Simulation summary

Task: estimate the r2SCAN result for VMnNiPt [Pmmm].
Answer: total DOS at the Fermi energy calculated with SOC 0.47 per eV per atom and cohesive energy Ec including the spin-orbit interaction 4.89 eV per atom

Q: What does r2SCAN give for Ti₂Pd₃Pt₃ [#194]?
A: The total DOS at the Fermi energy calculated with SOC is 0.23 per eV per atom.

Q: What does r2SCAN give for YNi₂Tl [#51]?
A: The total DOS at the Fermi energy calculated with SOC is 0.69 per eV per atom.

Q: What does r2SCAN give for VWIr₃ [#2]?
A: The total DOS at the Fermi energy calculated with SOC is 0.75 per eV per atom and the cohesive energy Ec including the spin-orbit interaction is 6.65 eV per atom.

Q: What does r2SCAN give for CaIr₂Zn₃ [#63]?
A: The total DOS at the Fermi energy calculated with SOC is 0.44 per eV per atom and the cohesive energy Ec including the spin-orbit interaction is 3.59 eV per atom.

Task: estimate the r2SCAN+rVV10 result for SnSbSe4 [C2/m].
Answer: total DOS at the Fermi energy calculated with SOC 0.33 per eV per atom

Task: estimate the r2SCAN+rVV10 result for Ni₅CoTe₁₂ [#12].
Answer: total DOS at the Fermi energy calculated with SOC 0.46 per eV per atom

Task: estimate the r2SCAN result for Pr₇Pt₃ [#186].
Answer: total DOS at the Fermi energy calculated with SOC 1.10 per eV per atom

Task: estimate the r2SCAN result for LaIr₄In₆ [#121].
Answer: total DOS at the Fermi energy calculated with SOC 0.67 per eV per atom

Task: estimate the r2SCAN result for Ba4Pt2Au5 [P2/m].
Answer: total DOS at the Fermi energy calculated with SOC 0.27 per eV per atom

Q: What does r2SCAN give for Sc₂PtSi₃ [#69]?
A: The total DOS at the Fermi energy calculated with SOC is 0.47 per eV per atom and the cohesive energy Ec including the spin-orbit interaction is 5.43 eV per atom.

Q: What does r2SCAN give for Ca2Pt3 [Cmce]?
A: The total DOS at the Fermi energy calculated with SOC is 0.27 per eV per atom and the cohesive energy Ec including the spin-orbit interaction is 4.88 eV per atom.

Task: estimate the r2SCAN result for Mg₆PdAu₂ [#164].
Answer: total DOS at the Fermi energy calculated with SOC 0.30 per eV per atom

Q: What does r2SCAN give for Hf₂Co₂Zn₃ [#12]?
A: The total DOS at the Fermi energy calculated with SOC is 0.51 per eV per atom and the cohesive energy Ec including the spin-orbit interaction is 3.88 eV per atom.

Q: What does r2SCAN give for CuCr₄SnSe₈ [#216]?
A: The total DOS at the Fermi energy calculated with SOC is 0.28 per eV per atom.

Q: What does r2SCAN give for YbAuAs [#194]?
A: The total DOS at the Fermi energy calculated with SOC is 0.44 per eV per atom.